Crystal & Symmetry & Case & Method & Remark & Result \\
\hline
wurtzite AlN & P63mc & Ge on Al's site next to a vacancy of N, charge +1, spin 1/2, about Cs symmetry, nucleus: Ge with 3 N at 1.93 Å, part of the defect and with the most spin & HSE06 & - & nuclear quadrupole coupling constant C$_Q$ of ⁷³Ge 37.4 MHz; EFG asymmetry (V$_{xx}$ − V$_{yy}$)/V$_{zz}$ 0.10; Voronoi spin population of the atom 0.226 electrons; s-projected spin magnetization within the atom's PAW sphere 0.114 electrons; p-projected spin magnetization within the atom's PAW sphere 0.081 electrons; atomic d spin population ρ$_d$ (PAW sphere) -0.001 electrons \\
C & Fd-3m & Ge on C's site next to interstitial C, charge -1, spin 1/2, about Cs symmetry, nucleus: Ge with 5 C at 1.80 to 2.08 Å, part of the defect, 2.43 Å from the atom with the most spin & DD-PBE0 on HSE06 geometries & - & nuclear quadrupole coupling constant C$_Q$ of ⁷³Ge 24.7 MHz; Voronoi spin population of the atom 0.003 electrons \\
alpha-quartz germanium dioxide & P3$_1$21, no. 152 & pair made of aluminum incorporated on the germanium sublattice and nitrogen incorporated on the oxygen sublattice, charge +1, spin 1/2, about C1 symmetry, nucleus: Ge with 4 O at 1.71 to 1.77 Å, 4.21 Å from the atom with the most spin & DD-PBE0 on HSE06 geometries & the sign means little, as η is near 1 & nuclear quadrupole coupling constant C$_Q$ of ⁷³Ge -23.6 MHz \\
cubic yttrium oxide & - & pair made of germanium incorporated on the yttrium sublattice and zirconium incorporated on the yttrium sublattice, charge +1, spin 1/2, on the Y site with 6 O at a mean 2.28 Å and the Y site with 6 O at a mean 2.28 Å, about C1 symmetry, nucleus: Ge with 3 O at 1.84 to 1.90 Å, part of the defect and with the most spin & HSE06 & this charge is never the stable one & nuclear quadrupole coupling constant C$_Q$ of ⁷³Ge -18.3 MHz; EFG asymmetry (V$_{xx}$ − V$_{yy}$)/V$_{zz}$ 0.28; Voronoi spin population of the atom 0.481 electrons; s-projected spin magnetization within the atom's PAW sphere 0.238 electrons; p-projected spin magnetization within the atom's PAW sphere 0.132 electrons; atomic d spin population ρ$_d$ (PAW sphere) 0.004 electrons \\